Task: estimate the r2SCAN+rVV10 result for SnNb₆Te (Pm-3).
Answer: magnetic moment per atom 0.00 μB/atom

Task: estimate the GGA-PBEsol result for scandium monocarbide (C2/c).
Answer: mass density 3.81 g/cm3 and DOS at the Fermi level 0.35 per eV per atom
When ScC (hexagonal) is measured, the density is 3.577 g/cm³ (X-ray).

Task: estimate the a photodiode's simulation (drift-diffusion, with HSE06's gap and carriers and r2SCAN+rVV10's spectrum) result for Ga2GeSe (I-42d) (wavelength: 940, thickness: 800, diameter: 10, bias: 2.8, gap: HSE06, bands: hse06).
Answer: PD bandwidth 31.61 GHz, photodiode quantum efficiency (QE) at 940 nm 70 %, η × f_3dB 22.16 GHz and J_sat 14314.1 A/cm²

Q: What does r2SCAN, from the Fermi surface give for PdAg3H (P4/mmm)?
A: The directionally averaged Drude plasma energy is 5.51 eV.

Task: estimate the r²SCAN result for ZrTiRu2Ir2Al2 (P-4m2) (temperature: 300).
Answer: lattice thermal conductivity κ_L in the c direction at 300 K from the phonon BTE with the r2SCAN functional 14.82 W m-1 K-1

Q: What does r²SCAN give for Zr₃MgCN₃ (Pm-3m)?
A: The mass density is 6.10 g/cm3, the decomposition energy ΔE_d (compound minus competing phases) is -16 meV atom⁻¹, the E_coh per atom is 6.68 eV/atom and the DOS at the Fermi level is 0.12 per eV per atom.

Q: What does r²SCAN give for Al₃Na₃Te₂O₁₂ (Ia-3d)?
A: The average volume per atom is 11.3 A^3/atom.

Q: What does r²SCAN give for CsTlBa2V2O8 (P3)?
A: The average volume per atom is 19.4 A^3/atom.